DFT results

- Mg-Y-Co compound Mg₃Y₂Co₂ (#65), neutral V_Y defect, 35-atom cell, from the pure elements: GAM (remark: doubtful: it includes the strain energy of another functional's geometry) E_form 2.24 eV